First-principles data

At the rev-vdW-DF2 on r²SCAN+rVV10 geometries level, one N atom on suspended monolayer h-BN containing a six-atom single-ring pore edged by 6 atoms, each terminated with one H (remark: r2SCAN+rVV10 missed the one such barrier measured; the atom probably desorbs more easily than it passes; assumes that the spin changes freely; changing places with one of the sheet's atoms may be far easier; a lower state that displaces an atom of the sheet isn't counted; partly strain, at r2SCAN+rVV10's lattice constant) shows a permeation barrier from the most stable adsorption site of 1.49 eV.
At the RPBE on rescaled r²SCAN geometries level, interstitial I diffusion in orthorhombic IrSi (Pnma) (at rest I takes a site of Si and pushes that atom out) (remark: not checked against measurements; the lowest interstitial has a host atom off its site, which may take a high barrier to reach; the small cell strains the interstitial, raising its energy; the small cell strains the saddle, raising its energy; a lower path may have been missed; reaching this path from the most stable site may cost more) shows a diffusion barrier in the (100) plane without zero-point correction of 2.52 eV and a migration energy E_m within the (100) plane including r2SCAN ZPE of 2.51 eV.
At the r²SCAN level, a defect pair of a Ti substitutional on Hf and a Li interstitial defect in monoclinic HfO2 (charge +1) (remark: such values missed their lab check) shows an initial-state O 1s core-level binding-energy shift relative to the perfect crystal (single atom 2.8 Å from the defect center, highest value among 3 inequivalent sites at that distance) of 0.75 eV, an initial-state chemical shift of the oxygen 1s binding energy for one atom 2.9 Å from the centre of the defect, referenced to the perfect lattice of 0.28 eV, an initial-state chemical shift of the oxygen 1s binding energy for one atom 3.0 Å from the centre of the defect, referenced to the perfect lattice of 0.44 eV, an initial-state chemical shift of the oxygen 1s binding energy for one atom 3.6 Å from the centre of the defect, referenced to the perfect lattice of 0.17 eV and an initial-state chemical shift of the oxygen 1s binding energy for one atom 4.2 Å from the centre of the defect, referenced to the perfect lattice of 0.31 eV.
According to DD-RSH-CAM, a Zn substitutional on Sb in monoclinic BiSbTe3 (P2/m) (an ordered alloy) has a nearest-neighbor Zn-Te distance (charge state -1) of 2.65 Å and a Zn displacement from the ideal lattice site, charge state -1 of 1.11 Å.
At the PBE0-D3(BJ)/SMD//B3LYP-D4 level, the cleavage of the Si–N bond of the silicon nitride cluster model Si(NHSiH3)3-NH2 by NH3 in aqueous solution (3 further explicit waters, etchant at 1 mol/L, associative path) (remark: this method missed its lab check) shows an Int3 adduct free energy vs. free reactants (25 °C) of 63.0 kJ/mol, a ΔG‡ of TS4 (Si–N bond scission) measured from the separated reactants at 25 °C of 71.7 kJ/mol and a free energy of the product complex with respect to the isolated reactants at 25 °C of 10.8 kJ/mol.
According to rev-vdW-DF2, the Al adatom on free-standing monolayer GeS (puckered) (remark: the same atoms are lower as another defect; its spin or shape changed in this method; such values missed their lab check) has a (0/−1) CTL above the VBM of 1.43 eV, a (0/−1) CTL below the CBM of 0.22 eV and a vacuum-referenced (0/-1) charge transition level of -3.72 eV.
According to r²SCAN+rVV10, the band of the Ru-C stretch of CH bonded to two C and Ru (the higher in wavenumber of 2 such; 2 modes per cell) at the reacting site before the step O-H* + O-Ru(EtCp)* → (O)2Ru* + EtCpH (earlier: Ru(EtCp)(dmpd) binds at O-H and loses dmpd as Hdmpd; dmpd = 2,4-dimethylpentadienyl) on amorphous SiO2 with 4.1 OH per nm² (1.5 nm² cell) (remark: such values missed their lab check in r2SCAN+rVV10; one small patch, and a learned potential made the glass; less sure, as it couples to atoms that were held) has a harmonic wavenumber of the lowest mode in the band of 490 cm^-1 and a highest harmonic frequency in the band of 504 cm^-1.
According to optB88-vdW on rev-vdW-DF2 geometries, an ordered monolayer of the carboxylic acid C7H6O2 (R-COOH → RCOO* + H*, R = phenyl, H* on a surface anion) on clean rutile SnO2(110) slab (4.66 molecules per nm², 2 per cell) (remark: not checked against measurements; sensitive to the slab's thickness) has a per-molecule reaction energy ΔE_r (from the uncoated surface and gaseous reactant, ΔE_r < 0 favorable) of -2.50 eV.
At the PBE0-D3(BJ)/SMD//B3LYP-D4 level, Si-Si scission by F⁻(aq) (Si model cluster: Si(SiH3)F2-SiH3) (1 further explicit water, etchant at 1 mol/L, associative path) (remark: this method missed its lab check; with so few waters the separated reactants lie too high, so the etchant seems too reactive) shows a Gibbs free energy of the reactant complex relative to the separated reactants at 25 °C of 28.4 kJ/mol, a relative free energy ΔG of the adduct IM1 at 25 °C (separated reactants taken as zero) of -47.5 kJ/mol, a G(INT2) − G(separated reactants) at 25 °C (bond broken, new group on the center) of 14.3 kJ/mol and a free energy of the product complex with respect to the isolated reactants at 25 °C of -139.6 kJ/mol.
According to r²SCAN, an In atom (bonded to 6 O at 2.13 to 2.33 Å) in amorphous In-Ga oxide (In:Ga = 2:1) (defect-free, quenched sample 3) (remark: such values missed their lab check, which had only other elements; a learned potential made the glass) has a ¹¹⁵In nuclear quadrupole coupling constant (C_Q) of 145 MHz and an EFG asymmetry parameter η of 0.49.
According to RPBE + harmonic transition-state theory on rescaled r²SCAN geometries and vibrations, S migration by the interstitial mechanism in TiAlN2 (I41/amd) (at rest S takes a site of N and pushes that atom out, in the fastest direction, within the (001) plane) (remark: not checked against measurements; the small cell strains the interstitial, raising its energy; the small cell strains the saddle, raising its energy; one saddle of the network is mostly a move of host atoms, with an assumed prefactor; a lower path may have been missed; most of the impurity would be trapped at vacancies, so a measured diffusivity would be lower) has a base-10 logarithm of the diffusivity D (m²/s) at 100 °C of -50.2, a base-10 logarithm of the diffusivity D (m²/s) at 400 °C of -31.0, a base-10 logarithm of the diffusivity D (m²/s) at 800 °C of -22.0, an activation energy for diffusion from the Arrhenius slope at 400 °C of 3.21 eV and a log₁₀ of the diffusivity prefactor in m²/s at 400 °C of -7.0.
At the ωB97X-D3(BJ) level, the bimolecular gas-phase exchange WH3Br2 + SiH4 → WH4Br + SiH3Br shows a reaction entropy change ΔS at 298 K and a pressure of 1 bar of 19.7 J/(mol K) and a ZPE contribution to the enthalpy of reaction of -0.2 kJ/mol.